First-principles data

* a-InZnO (In:Zn = 1:3), O atom (bonded to 1 In and 3 Zn; 3.21 Å from the defect) at an O vacancy holding two H (charge 0; as two H on metals; the missing O was bonded to 2 In and 2 Zn; nearest metals Zn at 1.9 Å, Zn at 2.3 Å, In at 2.4 Å, In at 2.6 Å and Zn at 2.7 Å): LAK on r2SCAN geometries (remark: such values missed their lab check; a learned potential made the glass; includes a lasting rearrangement of the glass) quadrupole coupling C_Q of ¹⁷O -1.64 MHz
* β-BW, relaxed using the r2SCAN functional, c the shortest axis and b the longest: r2SCAN + Boltzmann transport with a constant relaxation time (remark: this method missed its lab check on Hall coefficients for a constant mean free path) ordinary weak-field Hall coefficient at 295 K (negative if electron-like) (field along a) -0.834 ×10⁻¹⁰ m³/C, ordinary weak-field Hall coefficient at 295 K (negative if electron-like) (field along b) -0.902 ×10⁻¹⁰ m³/C, ordinary weak-field Hall coefficient at 295 K (negative if electron-like) (field along c) -2.04 ×10⁻¹⁰ m³/C, ordinary weak-field Hall coefficient at 295 K (negative if electron-like) (averaged over directions) -1.26 ×10⁻¹⁰ m³/C
* amorphous HfO$_{2}$ layer between (001)-oriented TiN electrodes with an additional 5.2 oxygen atoms per square nanometre, O atom (bonded to 3 Hf at 2.03 to 2.23 Å; 2.6 Å from the defect's centre; 4.5 Å into the amorphous HfO2 from the electrode's outer plane) at an O vacancy (4.2 Å into the amorphous HfO2 from the electrode's outer plane) in a stack: PBEsol ΔSCF on r2SCAN geometries (remark: atoms' shifts narrowly missed their lab check; one small model of the interface; the stack has a lower, rebuilt form; includes a wider rearrangement of the stack; atoms move off their sites; the defect has rebonded away from its first site) core-level O 1s binding-energy shift (relative to the same atom without the defect) 0.89 eV, initial-state part of the O 1s shift (relative to the same atom without the defect) 0.86 eV, final-state (screening) part of the O 1s shift (relative to the same atom without the defect) 0.03 eV
* a-In–Ga–Zn–O with cation ratio In:Ga:Zn = 1:2:1, Zn atom (bonded to 4 O; 3.73 Å from the defect) at an O vacancy (charge +2; the missing O was bonded to 1 In and 2 Ga; nearest metals In at 1.8 Å, Ga at 1.9 Å, Ga at 2.2 Å, Ga at 3.5 Å and Zn at 3.7 Å): HSE06 on r2SCAN geometries (remark: such values missed their lab check; a learned potential made the glass; includes a lasting rearrangement of the glass) quadrupole coupling C_Q of ⁶⁷Zn 35.0 MHz
* a shorted capacitor of tetragonal (P4mm) PbTiO3 (001) between SrO-ended SrRuO3(001) electrodes, 13 cation planes thick, ending in TiO2, cubic perovskite SrRuO3 strained to fit the film, abrupt single-domain model, polarity named as it started: PBEsol on r2SCAN+rVV10 geometries (remark: the same calculation in HSE06 missed its lab check; the film lost most of its polarization as it relaxed; sensitive to spin; a band edge may be pinned at the Fermi level) electron barrier (interface that the polarization points away from) 0.75 eV, electron barrier (interface that the polarization points toward) 0.28 eV, hole barrier (interface that the polarization points away from) 0.76 eV, hole barrier (interface that the polarization points toward) 1.24 eV
* reaction WCl5(g) + 9/2 SiH4(g) → WSi2(s) + 5/2 SiCl2(g) + 9 H2(g): RPBE//rev-vdW-DF2 (remark: this method missed its lab check, putting depositions too far uphill) electronic reaction energy -0.60 eV, reaction free energy with each gas at 1 bar (200 °C) -4.29 eV, reaction free energy with each gas at 1 bar (300 °C) -4.98 eV, reaction free energy with each gas at 1 bar (400 °C) -5.68 eV
* gaseous Ti(OH)⁺, triplet, cation of: hydroxotitanium: PBE0-D3(BJ)//ωB97X-D3(BJ) (remark: the singlet is spin-contaminated, so the true gap is probably about twice this; an electronic state is unsure) electronic energy of the singlet relative to the triplet 0.38 eV
* amorphous HfO$_{2}$ with 6.7 OH/nm², reaction [C2H2N3]* + Hf(NMe2)4 → NMe2* + [C2H2N3]Hf(NMe2)3* (Hf(NMe2)4 = tetrakis(dimethylamido)hafnium) at a full inhibitor layer of 1,2,4-triazole (bound by triazole + OH* → C2H2N3* + H2O; 4.2 per nm²), A = 1.19 nm², P = 10 Pa: transition-state theory on ωB97M-V//r2SCAN+rVV10 (remark: not checked against measurements; an unconfirmed saddle; one patch of a glass that a learned potential made; with estimated vibrations) log10 of the rate constant of the reaction from the adsorbed state in s⁻¹ (250 °C) 1.1